Computed values

rhombohedral LaSc2BO6 [#155] by vdW-DF-C09 (remark: doubtful: it includes the strain energy of another functional's geometry) → ΔE_f -3.26 eV atom⁻¹
trigonal W2SnReS8 [#156] by SevenNet-l3i5 (machine-learned potential) (remark: doubtful: it includes the strain energy of another functional's geometry) → ΔE_f -0.43 eV atom⁻¹
hexagonal WMoSe2Te2 [#187] by optB88-vdW → ΔE_f -0.33 eV atom⁻¹
cubic CoNi3Cu8 [#221] by PBE → ΔE_f 0.49 eV atom⁻¹
tetragonal Co3Pt3PdZn [#99] by MACE-MPA-0 (machine-learned potential) → ΔE_f -0.17 eV atom⁻¹
ScGaAl2O6 [Pm] by RPBE (remark: doubtful: it includes the strain energy of another functional's geometry) → ΔE_f -2.57 eV atom⁻¹
D022 VNi3 [#139] by MACE-MPA-0 (machine-learned potential) → ΔE_f -0.25 eV atom⁻¹
trigonal Ga5In3N8 [#156] by PET-OMat-S (machine-learned potential) → ΔE_f -0.24 eV atom⁻¹
rhombohedral Li4CaCdSi2 [#166] by r²SCAN+rVV10 (remark: doubtful: it includes the strain energy of another functional's geometry) → ΔE_f -0.22 eV atom⁻¹
tetragonal Sr2ZrSnO6 [#83] by PW91 (remark: doubtful: it includes the strain energy of another functional's geometry) → ΔE_f -2.86 eV atom⁻¹
HfTa2Nb2N5 [I4mm] by PBEsol → ΔE_f -1.34 eV atom⁻¹
orthorhombic magnesium silicon nitride [#33] by AM05 → ΔE_f -1.34 eV atom⁻¹